formula & symmetry & case & functional & remark & harmonic average of the effective mass of holes over crystal directions [m0] \\
\hline
TiGeO₄ & I4̄m2 & +2.4% isotropic strain within the (001) plane & rev-vdW-DF2 & doubtful & 1.845 \\